Calculated properties

With B2GP-PLYP-D3(BJ)//ωB97X-D3(BJ), we obtain for the gas-phase dissociative ionization e⁻ + Y(NH2)(OiPr)2 → Y(OiPr)2⁺ + NH2 + 2 e⁻ (remark: not checked against measurements) a thermochemical threshold energy at 0 K of 9.30 eV.
Calculations on an extra S atom in amorphous WSi2 (mean over cells, most stable site half filled in equilibrium with ideal triplet S2 gas) with RPBE on rescaled r2SCAN geometries (remark: not checked against measurements; a most stable site has a host atom moved to another place, and a lower one may have been missed; a learned potential made the glass) yield a log10 of the gas pressure in bar (25 °C) of -3.5, a log10 of the gas pressure in bar (100 °C) of -0.7 and a log10 of the gas pressure in bar (400 °C) of 4.0.
With DD-r2SCAN, we obtain for the (Sn_Si–Se_Si) defect complex in Si (silicon) (in its lowest form at each charge) a transition level above valence band (+1/0) of 0.87 eV, a pressure coefficient of the transition level's height above the valence band (+1/0) of -9 meV/GPa and a pressure coefficient of the transition level's depth below the conduction band (+1/0) of -8 meV/GPa.
Calculations on the hydrolytic cleavage of the Si-O bond in aqueous Si(CH3)3-OH (a cluster representing a low-k OSG dielectric) (3 further explicit waters, in pure water, direct path with no adduct) with r2SCAN-D4/SMD//B3LYP-D4 (remark: this method missed its lab check) yield a Gibbs energy barrier at 25 °C (largest rise from the reactants or any minimum reached first) of 144.3 kJ/mol and a log10 of the Eyring rate per bond in s⁻¹ (25 °C, in pure water) of -12.5.
With G0W0@ωB97X-D3(BJ)//ωB97X-D3(BJ), we obtain for gaseous ZrFCl3 (name: trichlorofluorozirconium) (remark: not checked against measurements) a binding energy of occupied level 7 (counted from the highest, with levels of like energy grouped) of 24.9 eV, a binding energy of occupied level 8 (counted from the highest, with levels of like energy grouped) of 35.7 eV and a binding energy of occupied level 9 (counted from the highest, with levels of like energy grouped) of 39.3 eV.
With r2SCAN+rVV10, we obtain for the reaction Co* + 2 F* + 2 Al(CH3)3(g) → Co vacancy + Co(CH3)2(g) + 2 AlF(CH3)2(g) at a top Co atom (originally bonded to 5 F) on CoF2(110) (1.25 nm² cell) (remark: this method missed its lab check on which materials etch) an overall reaction energy per atom removed of 3.10 eV.
With r2SCAN-D4/SMD//B3LYP-D4, we obtain for Si–N bond cleavage in SiF3-N(CH3)2 (a cluster model of SiCN) by HF together with H3O⁺ in aqueous solution (3 further explicit waters, etchant at 1 mol/L, its parts already together, an alternative to the lowest path found, associative path) (remark: this method missed its lab check; ωB97M-V's Si-N barriers are far below those from measured etch rates) a Gibbs energy barrier at 25 °C (largest rise from the reactants or any minimum reached first) of 70.8 kJ/mol.
Calculations on a C vacancy with added 2 H near the interface of nitrided SiO2 on the polar faces of 4H-SiC (3.8 Å into the 4H-SiC from interface 1, the Si face, (0001), of 4H-SiC against nitrided SiO2) with r2SCAN (remark: one site in one model; not checked against measurements) yield a passivation reaction energy (negative if exothermic) exchanging atoms with H2 molecules (Fermi level at mid-gap of 4H-SiC) of -0.29 eV.
With r2SCAN with half a core hole, we obtain for an O atom (neighbours Ga at 1.84 Å (which has 4 O), Zn at 1.91 Å (3 O), Zn at 1.99 Å (4 O); 3.03 Å from the defect) at an O vacancy (charge +2; the missing O was bonded to 1 Ga and 3 Zn; nearest metals Zn at 2.3 Å, Zn at 2.4 Å, Zn at 2.5 Å, Ga at 3.1 Å and Zn at 3.4 Å) in amorphous GaZnO_x (Ga/Zn = 1/5) (remark: such values missed their lab check; a learned potential made the glass; includes a lasting rearrangement of the glass) a shift of the onset of the O K-edge absorption (relative to the same atom without the defect) of 0.01 eV and a shift of the centroid of the O K-edge absorption (relative to the same atom without the defect) of -0.02 eV.
With r2SCAN+rVV10, we obtain for an N atom (in C12H31MoN4, which has no bond to the surface; bonded to C and Mo; one of 2 alike) of reacted Mo(NtBu)2(NMe2)2 (turned into C12H31MoN4 (with H from the slab, with no bond to the surface)) on H/Ru(0001) (1 ML, fcc hollow) (coverage 0.63 per nm²) (remark: other products may be lower) a bond length N-C of 1.44 Å, a bond length N-Mo of 1.75 Å and a height above the adsorbate-free surface's top heavy atom of 6.0 Å.
With harmonic transition-state theory on optB88-vdW//rev-vdW-DF2, we obtain for the reaction NH* → H* + N* on Al/Co-terminated CoAl(110) precovered with 14.3 Al per nm² (0.91 nm² cell) (remark: the same calculation in rev-vdW-DF2 missed its lab check on clean surfaces' barriers; the surface itself rearranges) a log10 of the backward rate constant in s⁻¹ (300 °C, per site at unit coverages) of -3.7.
With LAK on r2SCAN geometries, we obtain for an H atom (neighbours Ga at 1.72 Å (which has 4 O), Zn at 1.74 Å (3 O); nearest O at 2.48 and 2.61 Å) at an O vacancy holding one H (charge 0; as H on metal; the missing O was bonded to 2 Ga and 1 Zn; nearest metals Ga at 1.7 Å, Zn at 2.0 Å, Ga at 2.3 Å, Zn at 3.0 Å and Zn at 3.4 Å) in a-InGaZnO4 at a low density of 5.24 g/cm³ (remark: a learned potential made the glass; it may ionize in a larger cell; this form is never the stable one in HSE06) a net s spin on the atom (in its PAW sphere) of 0.002 electrons.